- a-InGaZnO4 (low density, 4.75 g/cc), In atom (neighbours O at 2.06, 2.06, 2.07 and 2.09 Å; nearest metal Ga at 3.28 Å; 3.86 Å from the defect) at an O vacancy (charge +1; the missing O was bonded to 3 In; nearest metals In at 2.1 Å, In at 2.3 Å, In at 2.5 Å, Ga at 3.2 Å and Zn at 3.6 Å): HSE06 on r2SCAN geometries (remark: not checked against measurements; a learned potential made the glass; it may ionize in a larger cell; this method's Ga and In couplings were 30 to 70% too small in two measured radicals; the isotropic part lacks core polarization; this form is never the stable one in HSE06) isotropic ¹¹⁵In HFCC 252 MHz, weakest principal hyperfine coupling to the indium-115 nucleus 252 MHz, intermediate-magnitude principal value of the ¹¹⁵In hyperfine tensor 252 MHz, ¹¹⁵In HFCC (largest-magnitude principal component) 253 MHz
- gaseous AlH(iPr)⁺, singlet, cation of: hydrido(isopropyl)aluminium: ωB97X-D3(BJ) ZPE correction 2.719 eV
- bare Cu2O(111), ordered monolayer of the phosphonic acid C4H11O3P (R-PO(OH)2 → RPO3H* + H*, R = butyl, H* on a surface anion): BEEF-vdW on rev-vdW-DF2 geometries (remark: not checked against measurements; a non-stoichiometric surface may be more stable; a small difference, which magnifies errors; at one density or more, not every molecule is bonded to the surface; at one density or more, protons moved, so the layer isn't quite the equation's product; at one density or more, includes a rearrangement of the surface) energy change per molecule added on taking the packing density from 3.23 to 4.84 per nm² (negative if energy is released) -1.0 eV
- amorphous form of Ga2O3, Ga atom (with a share of the trapped electrons; neighbours O at 1.89, 1.92 and 2.08 Å; nearest metal Ga at 2.54 Å; 1.28 Å from the defect) at an O vacancy holding one H (charge -1; as H on metal; the missing O was bonded to 3 Ga; nearest metals Ga at 1.3 Å, Ga at 1.6 Å, Ga at 2.6 Å, Ga at 3.5 Å and Ga at 3.5 Å): r2SCAN (remark: not checked against measurements; a learned potential made the glass; metals trap two of the electrons, and in HSE06 such forms are almost never as stable as charge +1; without the cell's charged background, about 0.2 eV higher per unit of positive charge; with the core hole its sign may differ) Ga 1s BE shift (initial state only) vs. mean Ga BE of the defect-free film 0.01 eV, change in the atom's initial-state Ga 1s binding energy on introducing the defect -0.35 eV
- HMe-amd adsorbed on Ru/Si-terminated CsCl-type RuSi(110), HMe-amd: N,N'-dimethylacetamidine: optB88-vdW//rev-vdW-DF2 (remark: the same calculation in rev-vdW-DF2 missed its lab check on binding energies) harmonic ΔG_ads at 200 °C, 10 Pa 0.04 eV, harmonic ΔG_ads at 300 °C, 10 Pa 0.32 eV, harmonic ΔG_ads at 400 °C, 10 Pa 0.60 eV
- bare Mo(110), reaction pyrrole → NC4H4* + H* (by N-H scission), 1.12 nm² cell, gas at 10 Pa: transition-state theory on optB88-vdW//r2SCAN+rVV10 (remark: r2SCAN+rVV10 missed its lab check on sticking probabilities; with estimated vibrations) log10 of the rate constant from the adsorbed state in s⁻¹ at 250 °C 5.9
- wurtzite AlN with 8.33% Mg and 8.33% Zr on the cation sublattice, no applied stress, one SQS realization with cell contents Al40Mg4Zr4N48: HSE06 (remark: the same calculation in r2SCAN+rVV10 missed its lab check) k_t² 11.2 %
- a-HfO2 with an areal fluorine density of 6.7×10¹⁴ cm⁻², reaction HfCl3* + F* + SiCl4(g) → HfCl4* + SiFCl3(g) at a top Hf atom (originally bonded to 5 F and 1 O), 1.19 nm² slab cell: r2SCAN+rVV10 (remark: not checked against measurements; a state may be metastable; one patch of a glass that a learned potential made; the surface is metastable, as it has a lower form) reaction energy of the ligand uptake step -0.29 eV